According to PET-OMat-S (machine-learned potential), rhombohedral GdTaP2Cl2 (No. 166) has a V/N of 22.2 Å³/atom.